Ga2BSbP2 (space group P1, #1); DFT-LDA; excess enthalpy over a mechanical mixture of Cc Ga2BP3 and Cc Ga2BSb3 58.46 meV/atom